monoclinic arsenic(III) selenide, Br$_{\mathrm{Se}}$, on the 4e site with 2 As neighbours at a mean 2.43 Å, with the pure elements as reservoirs by r2SCAN+rVV10 with HSE06 band edges (remark: not checked against measurements) -> formation energy for E$_F$ in the middle of the band gap 0.48 eV, stable charge state q at midgap E$_F$ 1 e
α-cristobalite SiO$_2$(101) slab with single (Q3) silanols at a coverage of 4.9 nm⁻², surface O atom (bonded to Si, and to Ta of the adsorbate; 0.1 Å above the adsorbate-free surface's top heavy atom) beside the adsorbed product of the step O-H* + Ta(NMe2)5 → O-Ta(NMe2)4* + HNMe2, coverage 0.61 per nm² by r2SCAN+rVV10 (remark: the product may have lower forms) -> oxygen–silicon bond length 1.59 Å, distance from surface O to the bonded Ta atom of the adsorbate 2.02 Å